First-principles data

MgYPt2 [Fm-3m] by r2SCAN-L → computed band gap 0.0 eV
Zr6CN [P-31c] by DFT-LDA → density of states within about 0.4 eV of the Fermi level 0.911 states/eV per atom
MnCo2Bi3S6 [C2/m] by r2SCAN meta-GGA (remark: doubtful) → volume 21 Å³ per atom
Sr2OsO6 [P-3], point defect Y_Sr, 1 in 6 by HSE06 hybrid DFT (remark: doubtful: it includes the strain energy of another functional's geometry) → substitution energy -2.0 eV